Computed values

We ran hybrid DFT (HSE06) on a Ga<sub>2</sub>SeS(0001) slab (P-3m1) (S-terminated, with Ga beneath, from the bulk band edges) and found that its CBM depth below vacuum is 3.79 eV.
When the (110) AgSiF₅ surface (C2/c) (outermost layer F, subsurface F, from the bulk band edges) is calculated with hybrid DFT (HSE06), the CBM depth below vacuum is 4.58 eV.
We ran r2SCAN+rVV10 on a MgCu<sub>2</sub>GeTe<sub>4</sub>(101) slab (I-42m) (terminated by half a plane of Mg, with Te beneath, from the bulk band edges) and found that its CBM depth below vacuum is 4.76 eV.
When the (11-20) surface of moissanite-6H (SiC) (SiC-terminated, with SiC beneath, from the bulk band edges) is calculated with hybrid DFT (HSE06), the CBM depth below vacuum is 3.57 eV. In the lab, SiC (6H, P63mc) shows an electron affinity of 3.3 eV.
We ran DFT (r2SCAN) on a Mn<sub>2</sub>Ba<sub>2</sub>As<sub>2</sub>O(001) slab (C2/m) (Ba-terminated, with As beneath, from the bulk band edges) and found that its CBM depth below vacuum is 1.85 eV.
We ran DFT (r2SCAN) on a CdMgO<sub>2</sub>(10-17) slab (R-3m) (terminated by half a plane of Cd, with O beneath, from the bulk band edges) and found that its CBM depth below vacuum is 2.86 eV.
When a LaSc<sub>3</sub>B<sub>4</sub>O<sub>12</sub>(10-2) slab (C2/c) (terminated by half a plane of B<sub>4</sub>O<sub>12</sub>, with LaSc<sub>3</sub> beneath, from the bulk band edges) is calculated with hybrid DFT (HSE06), the CBM depth below vacuum is 2.02 eV.
We ran r2SCAN+rVV10 on the (105) surface of Ag3InGa2Se6 (I-4) (ending in Se over Ga and Se, from the bulk band edges) and found that its CBM depth below vacuum is 4.99 eV.
When a TaFeO<sub>4</sub>(011) slab (P2/c) (O-terminated, with Fe beneath, from the bulk band edges) is calculated with r2SCAN+U, the CBM depth below vacuum is 4.21 eV.
We ran r2SCAN+rVV10 on a Bi<sub>4</sub>Au<sub>3</sub>Nd<sub>3</sub>(110) slab (I-43d) (terminated by 2 Bi, with NdAu beneath, from the bulk band edges) (remark: 4f levels left out) and found that its CBM depth below vacuum is 4.22 eV.
We ran r2SCAN+rVV10 on a Sn<sub>2</sub>Ca<sub>2</sub>S<sub>5</sub>(100) slab (Cmc2<sub>1</sub>) (Sn2Ca2S5-terminated, with Sn2Ca2S5 beneath, from the bulk band edges) and found that its CBM depth below vacuum is 4.04 eV.
We ran DFT (r2SCAN) on the (100) surface of Sr3Cu3(PO4)4 (C2/c) (ending in O over Sr, from the bulk band edges) and found that its CBM depth below vacuum is 3.95 eV.
When the (110) surface of LaScF6 (Fm-3m) (ending in 2 F over LaScF2, from the bulk band edges) is calculated with DFT (r2SCAN), the CBM depth below vacuum is 2.59 eV.
When a ZnCd<sub>3</sub>Te<sub>4</sub>(110) slab (P-43m) (CdZnTe<sub>2</sub>-terminated, with Te beneath, from the bulk band edges) is calculated with r2SCAN+rVV10, the CBM depth below vacuum is 4.23 eV.
We ran r2SCAN+rVV10 on a C<sub>6</sub>H<sub>15</sub>NO<sub>8</sub>(101) slab (P2<sub>1</sub>) (terminated by H (out of 3 H), with HO, H, O, 2 H (out of 3 H) and N beneath, from the bulk band edges) and found that its CBM depth below vacuum is 1.95 eV.
When a SnS<sub>2</sub>O<sub>6</sub>F<sub>2</sub>(001) slab (P2<sub>1</sub>/c) (O-terminated, with F beneath, from the bulk band edges) is calculated with hybrid DFT (HSE06), the CBM depth below vacuum is 2.94 eV.